Computed values

gallium mononitride, scandium-for-gallium substitution adjacent to interstitial nitrogen, charge 0, spin 1/2, about C1 symmetry, nucleus: Ga with 4 N at 1.84 to 1.93 Å, 1.84 Å from the atom with the most spin | HSE06 hybrid DFT (remark: the isotropic part lacks core polarization) | isotropic ⁶⁹Ga hyperfine coupling a: -69.2 MHz | axial ⁶⁹Ga hyperfine coupling b (A∥ = a + 2b): 1.64 MHz